{"formula": "Mg2BaP2", "sg": "I4/mmm", "xc": "DFT (PBEsol)", "wavenumber of the lowest-lying optical phonon at the Brillouin zone centre (negative if imaginary) [1/cm]": 60.22, "direction-averaged lattice contribution to the thermal conductivity at room temperature [W/(m K)]": 3.432, "lattice thermal conductivity κ_⊥ (normal to c) at room temperature [W/(m K)]": 4.306, "lattice thermal conductivity in the c direction at room temperature [W/(m K)]": 1.684, "directionally averaged lattice thermal conductivity at room temperature without isotope scattering [W/(m K)]": 3.525}
{"formula": "CdPb4S5", "sg": "I4", "xc": "DFT (PBEsol)", "θ_D^el [K]": 216.9}